Computed values

Task: estimate the r2SCAN+rVV10//rev-vdW-DF2 result for the reaction TaHCp2* → TaH(Cp)* + (Cp)* on Si-terminated TaSi2(10-12) (remark: this method puts whole depositions too far uphill).
Answer: energy of reaction with all species adsorbed separately -1.20 eV

Q: What does HSE06 ΔSCF on r2SCAN geometries give for amorphous In-Ga oxide (In:Ga = 1:1) (defect-free, quenched sample 3) (remark: such values missed their lab check; a learned potential made the glass)?
A: The change in mean BE(O 1s) − mean BE(In 3d) vs. crystalline In<sub>2</sub>O<sub>3</sub> is 0.01 eV and the offset of the mean oxygen 1s minus gallium 2p binding-energy difference from the crystalline beta-Ga<sub>2</sub>O<sub>3</sub> value is -0.16 eV.

Task: estimate the r2SCAN with HSE06 band edges result for interstitial Al in rutile titanium dioxide [P4<sub>2</sub>/mnm] (dopant-favourable growth limit, μ_Al − μ_Al(elemental) = -2.71 eV) (remark: a lower state may be missing; not checked against measurements).
Answer: E<sub>f</sub>(q = +3, E<sub>F</sub> = E<sub>VBM</sub>) -8.12 eV and defect formation energy with E<sub>F</sub> halfway between the VBM and CBM -3.05 eV

Q: What does rev-vdW-DF2 give for one chlorine atom adsorbed on a graphene sheet (remark: the same calculation in r2SCAN+rVV10 missed its lab check on barriers)?
A: The minimum activation energy for surface diffusion by hopping is 0.010 eV.